Simulation summary

Q: What does GLLB-SC give for a 2D form of Br6GeZn?
A: The computed smallest direct gap is 2.898 eV.

Q: What does GW (G0W0 from PBE) give for 2H-I2Pb (-3.6% isotropic strain within the (0001) plane)?
A: The computed smallest direct gap is 3.061 eV.
Experimentally, unstrained I2Pb (hexagonal, P-3m1) has a band gap of 2.32 eV (298 K).

Q: What does PBE give for ordered Hf0.25Zr0.75S2 (P-4m2, tetragonal)?
A: The hole mass (harmonic mean over directions) is 0.391 m_e.

Q: What does PBEsol give for ordered W0.75Mo0.25S2 (P-6m2, hexagonal) (+1.5% [1-100]/[0001] shear strain)?
A: The hole mass (harmonic mean over directions) is 0.639 m_e.

Q: What does PET-OMat-S (machine-learned potential) give for Ni4SnZr (F-43m, cubic)?
A: The formation energy is -0.4 eV/atom.

Task: estimate the PBE result for BaNi9P5 (P63/mmc).
Answer: volume 13 Å³/atom

Q: What does PBEsol give for Cu2FeSnSe4 (I-42m) (-1% uniaxial strain along [110])?
A: The mean transverse strain is 0.357 %.

Task: estimate the PET-MAD-S 1.6 (machine-learned potential) result for Ru ((0001) biaxial strain, ε_∥ = +2.25%, ε_⊥ = 0).
Answer: lowest optical phonon at the zone centre (negative if imaginary) 182.9 cm⁻¹